HSE06 run on Mo2Ta (Cmcm) finished: atomic volume = 16.2 Å3/atom
r2SCAN run on ZnCo2Ge2 (P-3m1) finished: lowest ω_opt(Γ) (< 0 if imaginary) = 136.0 1/cm